DFT results

hexagonal ZrAuGe in P-6m2 by PET-OMAD-S (machine-learned potential) → formation energy -0.60 eV per atom
orthorhombic Mg4NiRh in Cmmm by r²SCAN → formation energy -0.26 eV per atom
rhombohedral La2NiAg in R3m by mBEEF (remark: doubtful: it includes the strain energy of another functional's geometry) → formation energy -0.25 eV per atom
monoclinic TaGeSi in C2/m by GGA-PBEsol → formation energy -0.38 eV per atom